[r2SCAN] orthorhombic KNbSe3 (No. 33): volume = 28.3 Å³/atom
[r²SCAN+rVV10] αII-vanadyl phosphate: compression modulus = 56 GPa
[PBE] tetragonal Sm2O2Te (No. 139) (remark: 4f levels left out): calculated Eg^dir = 2.17 eV
[r²SCAN+rVV10] orthorhombic Rb2CoTe2 (No. 72): largest atomic magnetic moment = 2.29 μ_B, magnetization = 0.00 T